Calculated properties

Compound, Space group, Case, Method, Shortest interatomic distance from Fe in the bulk crystal (charge state -1) [Å], "Lowdin charge of Fe, bulk defect in charge state -1 [e]", Hirshfeld magnetic moment of Fe in the bulk in charge state -1 [μ_B]
cubic GaSb, F-43m, "Fe on Ga's site at the Sb core of the 30° Shockley partial, Burgers vector 1/6⟨112⟩, line along ⟨110⟩, glide plane (111), core structure: glide set, with its core atoms paired along the line, one defect per 17.3 Å of line", r2SCAN, 2.61, 0.85, 3.32